DFT results

In2NP (P3m1), at p = 1.5 GPa | r²SCAN | dilatation ΔV/V: -1.620 %
rutile tungsten dioxide | r²SCAN | a-axis lattice constant: 4.966 angstrom | lattice parameter c: 2.673 angstrom | mass density: 10.87 g/cm³ | mean nearest-neighbour distance: 1.965 angstrom | distance from tungsten to the closest atom in its first coordination shell: 1.965 angstrom | longest W–neighbour distance in the first coordination sphere: 2.044 angstrom [measured: WO2 (P21/c): density 11.05 g/cm³]
Nb3VSi2C2 (P3m1) | r²SCAN | formation energy per atom: -0.60 eV/atom
K2Pb2Se3 (C2/m) | GGA-PBEsol | lowest zone-center optical phonon frequency (negative if imaginary): 44.79 cm⁻¹ | mean clamped-ion dielectric constant: 7.001 | orientationally averaged refractive index in the long-wavelength limit: 2.646
SrHfP2O8 (P-3m1) | GGA-PBEsol | volume: 13.9 Å3/atom
W3Cr5 (P4/mmm) | r²SCAN+rVV10 (remark: doubtful: it includes the strain energy of another functional's geometry) | formation energy per atom: 0.22 eV/atom
Ti3Rh (Fm-3m) | r²SCAN-L (remark: not the ground state; doubtful: the cells may be in different spin or electronic states, so their differences needn't come from the stated change) | formation energy per atom: -0.41 eV/atom
PbCd4Te2Se3 (Cm) | HSEsol+SOC | volume: 31.5 Å3/atom
HfZr3Br8 (R3m) | DFT-LDA | computed bandgap energy: 0.56 eV
manganese distannide (MnSn2) (I4/mcm) | r²SCAN | a-axis lattice constant: 6.765 angstrom [measured: a = 6.65, c = 5.43 Å (CuAl2 type (C16))]
Ti5In3 (Cmmm) | PET-OMat-S (machine-learned potential) | lowest zone-center optical phonon frequency (negative if imaginary): 84.00 cm⁻¹
HfAu4 (I4/m), +1% [001] uniaxial strain, lateral dimensions fixed | r²SCAN | mean nearest-neighbour distance: 2.867 angstrom | distance from hafnium to the closest atom in its first coordination shell: 2.909 angstrom | longest Hf–neighbour distance in the first coordination sphere: 2.959 angstrom